{"formula": "Si3CGe2", "sg": "P3m1", "case": "(11-20) surface, 3.6 Å film", "xc": "DFT (LDA)", "remark": "doubtful: it includes the strain energy of another functional's geometry", "surface energy γ [J/m²]": 0.67}
{"formula": "SiGeO₄(110) slab", "sg": "I4₁md", "case": "d_slab = 6.5 Å", "xc": "DFT-PBE", "remark": "doubtful: it includes the strain energy of another functional's geometry", "surface energy γ [J/m²]": 0.82}
{"formula": "WC-type tantalum carbide(112̄0) slab", "sg": "P6̄m2", "case": "d_slab = 7.6 Å", "xc": "DFT-PBEsol", "surface energy γ [J/m²]": 2.84, "experimental value": "TaC (phase not stated): mean surface energy 1.29 J/m² (1373 K)"}
{"formula": "Fe-Pt-Ni compound Fe₂Pt₃Ni", "sg": "P2/m", "case": "(001) slab, d_slab = 6.6 Å", "xc": "DFT-PBE", "surface energy γ [J/m²]": 1.79}
{"formula": "rock-salt yttrium antimonide(001) slab", "case": "d_slab = 15.3 Å", "xc": "DFT-PBE", "remark": "doubtful: it includes the strain energy of another functional's geometry", "surface energy γ [J/m²]": 0.51}
{"formula": "dicobalt phosphide (Co₂P)", "sg": "Pnma", "case": "(001) slab, d_slab = 13.1 Å", "xc": "PET-OMat-S (machine-learned potential)", "surface energy γ [J/m²]": 1.82}
{"formula": "Hf₂ZrTi₂N₅ (hafnium zirconium titanium nitride)", "sg": "I4/mmm", "case": "(110) slab, d_slab = 6.6 Å", "xc": "DFT-PBEsol", "surface energy γ [J/m²]": 1.55}
{"formula": "Ga₂AlP₂Sb(112̄0) slab", "sg": "P3m1", "case": "d_slab = 8.1 Å", "xc": "PET-MAD-S 1.6+D3(BJ) (machine-learned potential)", "surface energy γ [J/m²]": 0.76}
{"formula": "Li-Ag-Zn compound Li₆AgZn", "sg": "R3̄m", "case": "(101̄0) slab, d_slab = 6.5 Å", "xc": "DFT-PBEsol", "surface energy γ [J/m²]": 0.72}
{"formula": "Ti₂Ni₂GeSi(010) slab", "sg": "P2₁/m", "case": "d_slab = 3.7 Å", "xc": "MACE-MPA-0 (machine-learned potential)", "surface energy γ [J/m²]": 2.03}
{"formula": "TiMoC", "sg": "P3m1", "case": "(11-20) surface, 6.0 Å film", "xc": "DFT (LDA)", "remark": "doubtful: it includes the strain energy of another functional's geometry", "surface energy γ [J/m²]": 3.54}
{"formula": "PtNiSi₂ (platinum nickel silicide)", "sg": "P4mm", "case": "(110) slab, d_slab = 6.9 Å", "xc": "MACE-MPA-0 (machine-learned potential)", "surface energy γ [J/m²]": 0.90}